Computed values

1. HfMgO₃ (R3c), neutral hafnium vacancy (V_Hf), 40-atom cell, from the pure elements: revTPSS (remark: doubtful: it includes the strain energy of another functional's geometry) formation energy 16.60 eV
2. hcp Rh, neutral hydrogen in an interstitial position (Hᵢ), 36-atom cell, from the pure elements: GGA-PBE formation energy 0.30 eV
3. Ga₃SeTe₂, neutral gallium vacancy (V_Ga) (site 6 of 6) in a sheet, 36-atom cell, from the pure elements: MACE-MPA-0+D3(BJ) (machine-learned potential) formation energy 1.57 eV
4. CaCdO₂ (P-4m2), neutral calcium vacancy (V_Ca), 32-atom cell, from the pure elements: revTPSS (remark: doubtful: it includes the strain energy of another functional's geometry) formation energy 8.90 eV
5. Ga8PAs6Sb (Pmm2), neutral Sb-on-As antisite (site 2 of 3), 32-atom cell, from the pure elements: GGA-PBEsol formation energy 0.68 eV
6. AlO₆Sc₃ (R3), neutral fluorine in an interstitial position (Fᵢ), 40-atom cell, from the pure elements: GGA-PBEsol formation energy 0.61 eV
7. Fe₂MgO₄ (I4₁/amd), neutral magnesium-on-iron antisite defect (Mg_Fe), 28-atom cell, from the pure elements: LAK (remark: doubtful: it includes the strain energy of another functional's geometry) formation energy -1.38 eV
8. hexagonal GaP, neutral hydrogen in an interstitial position (Hᵢ), 36-atom cell, Ga-rich: r²SCAN+D3(BJ)-ATM (remark: doubtful: it includes the strain energy of another functional's geometry) formation energy 2.15 eV